{"formula": "Zr2ZnN", "sg": "R-3m", "case": "Sn substitutional on Zr (Sn_Zr), 1/14 substitution", "xc": "HSE06", "mean density of states in a window of roughly ±0.4 eV centred on EF [states/eV per atom]": 0.352}
{"formula": "Nb4MoNi", "sg": "P4/mmm", "xc": "HSE06", "theoretical E_gap [eV]": 0.00}
{"formula": "PtSnTa2Se8", "sg": "P3m1", "case": "neutral Ta vacancy (site 1 of 2), 36-atom cell", "xc": "OFR2", "mean density of states in a window of roughly ±0.4 eV centred on EF [states/eV per atom]": 0.358}
{"formula": "Hf4PdGa", "sg": "P4/mcc", "case": "Au substitutional on Pd (Au_Pd), 1/4 substitution", "xc": "HSE06", "remark": "doubtful: it includes the strain energy of another functional's geometry", "ΔE_sub [eV]": 0.59}
{"formula": "Ir5InGa4", "sg": "P4/mmm", "xc": "SevenNet-0 (machine-learned potential)", "lowest zone-center optical phonon frequency (negative if imaginary) [cm-1]": 25.71}
{"formula": "MgNi4Al8", "sg": "C2/m", "case": "neutral Ni-on-Al antisite defect (Ni_Al) (14-fold site), 26-atom cell, chemical potentials of the pure elements", "xc": "MACE-MPA-0 (machine-learned potential)", "E_form [eV]": -0.16}
{"formula": "Ca6Pd5Ag", "sg": "Cmmm", "case": "neutral Ca-on-Pd antisite (site 3 of 3), 36-atom cell, from the pure elements", "xc": "optB88-vdW", "remark": "doubtful: it includes the strain energy of another functional's geometry", "E_form [eV]": 2.22}
{"formula": "Ru2Si", "sg": "C2/m", "observed": "Ru2Si (orthorhombic, Pnma): density 9.75 g/cm³", "xc": "PBEsol", "unit cell dimension a [angstrom]": 10.08, "b-axis lattice constant [angstrom]": 2.821, "unit cell dimension c [angstrom]": 5.620, "crystal density [g cm⁻³]": 9.931, "mean NN distance [angstrom]": 2.407, "conventional unit-cell parameter β [deg]": 105.6}
{"formula": "KTlO2", "sg": "R-3m", "case": "(11-20) facet, t_film = 3.4 Å", "xc": "HSE06", "conduction band minimum below the vacuum level [eV]": 2.34}
{"formula": "Ti2Pt2Pd", "sg": "P4/mbm", "case": "(100) facet, t_film = 10.9 Å", "xc": "r2SCAN+SOC", "remark": "doubtful: it includes the strain energy of another functional's geometry", "γ_surf [J m-2]": 2.30}
{"formula": "Li3Nb2VCo3Al3", "sg": "Cc", "xc": "PET-OMat-S (machine-learned potential)", "Voigt–Reuss–Hill shear modulus [GPa]": 64.70, "VRH Young's modulus [GPa]": 164.5, "highest phonon frequency at q = 0 for the cell used in the calculation [cm-1]": 505.2, "isotropic Poisson ratio (VRH)": 0.272, "polycrystalline longitudinal elastic wave velocity vl [km s⁻¹]": 6.174, "transverse sound velocity vt of the polycrystalline aggregate [km s⁻¹]": 3.457}
{"formula": "HoCu2Si2", "sg": "I4/mmm", "case": "neutral Ho vacancy (V_Ho), 25-atom supercell", "xc": "optB86b-vdW+U+SOC", "mean density of states in a window of roughly ±0.4 eV centred on EF [states/eV per atom]": 0.287, "M_tot per cell [μB]": 15.66, "largest local magnetic moment (spin contribution) [μB]": 3.857, "largest absolute orbital contribution to an atom's magnetic moment [μB]": 3.226}
{"formula": "HfZr4C5", "sg": "I4/mmm", "case": "(110) facet, t_film = 4.7 Å", "xc": "SG4", "theoretical E_gap [eV]": 0.00}
{"formula": "Pd3Cu2", "sg": "P4/mmm", "xc": "r2SCAN", "E_form [eV/atom]": -0.09}
{"formula": "Cs4ClI3", "sg": "Cmmm", "case": "neutral Cl interstitial (Cl_i), 32-atom cell, chemical potentials of the pure elements", "xc": "PBEsol", "E_form [eV]": 0.25}
{"formula": "La3Y5S8", "sg": "R-3m", "case": "neutral S vacancy (V_S) (next to 2 La and 4 Y), 32-atom cell, chemical potentials of the pure elements", "xc": "r2SCAN+rVV10", "E_form [eV]": 4.91}
{"formula": "KGaH2", "sg": "Cmcm", "case": "(001) facet, t_film = 18.0 Å", "xc": "HISS", "remark": "doubtful: the gap is so narrow that the bands may be crossed or inverted", "theoretical direct gap Eg,dir [eV]": 0.288}
{"formula": "Sr3Ir4Sn4", "sg": "I-42m", "case": "neutral Sr vacancy, 33-atom cell", "xc": "r2SCAN+SOC", "mean density of states in a window of roughly ±0.4 eV centred on EF [states/eV per atom]": 0.495}
{"formula": "Cd5STe4", "sg": "Cm", "case": "In substitutional on Cd (In_Cd) (site 1 of 5), 1/15 substitution", "xc": "r2SCAN", "unit cell dimension a [angstrom]": 7.916, "b-axis lattice constant [angstrom]": 4.569, "unit cell dimension c [angstrom]": 18.80, "⟨dNN⟩ (dopant site, 4-fold coordination) [angstrom]": 2.796, "relative change in volume per atom [%]": 1.267}
{"formula": "ZrZn3", "sg": "P63/mmc", "case": "(0001) facet, t_film = 4.3 Å", "xc": "r2SCAN", "γ_surf [J m-2]": 1.45}
{"formula": "Ti6ZnBi", "sg": "P-6m2", "xc": "r2SCAN", "mean density of states in a window of roughly ±0.4 eV centred on EF [states/eV per atom]": 1.089}
{"formula": "Pd7Ag5", "sg": "Pmm2", "case": "neutral Pd vacancy (V_Pd) (site 3 of 5), Pd-rich environment, 36 atoms per supercell", "xc": "PET-OMat-S (machine-learned potential)", "E_form [eV]": 1.29}
{"formula": "V2PtSi2", "sg": "P4/mbm", "xc": "SevenNet-l3i5 (machine-learned potential)", "remark": "without LO-TO splitting", "ω_max(Γ) [cm-1]": 487}
{"formula": "TiPd7Cu4", "sg": "P-3m1", "xc": "BEEF-vdW", "remark": "doubtful: it includes the strain energy of another functional's geometry", "E_form [eV/atom]": -0.20}
{"formula": "NaHS", "sg": "R3m", "case": "(11-20) surface, 11.1 Å film", "xc": "HSE06", "theoretical direct gap Eg,dir [eV]": 4.202}
{"formula": "Ba2MgAl2As4", "sg": "C2/m", "xc": "MACE-MPA-0 (machine-learned potential)", "E_form [eV/atom]": -0.80}
{"formula": "Ti2TaB6", "sg": "P6/mmm", "xc": "HSE06", "mean density of states in a window of roughly ±0.4 eV centred on EF [states/eV per atom]": 0.184}
{"formula": "Sc8CoAu5Cu2", "sg": "I4/mmm", "xc": "r2SCAN", "mean density of states in a window of roughly ±0.4 eV centred on EF [states/eV per atom]": 0.663, "spin polarisation of the electronic states near the Fermi level [%]": -1.82}
{"formula": "Sn3AsTe2", "sg": "C2/m", "case": "(001) facet, t_film = 6.6 Å", "xc": "PBEsol", "E_vac − EF [eV]": 4.65}
{"formula": "BeZnS2", "sg": "Pmc21", "case": "(010) facet, t_film = 12.5 Å", "xc": "PBEsol", "IP [eV]": 6.01}
{"formula": "SrY3In2", "sg": "Pmc21", "case": "(110) facet, t_film = 9.3 Å", "xc": "PBEsol", "mean density of states in a window of roughly ±0.2 eV centred on EF [states/eV per atom]": 1.044}
{"formula": "Mg3AuN", "sg": "Pm-3m", "case": "O substitutional on N (O_N), 1/8 substitution", "xc": "r2SCAN", "mean density of states in a window of roughly ±0.4 eV centred on EF [states/eV per atom]": 0.292}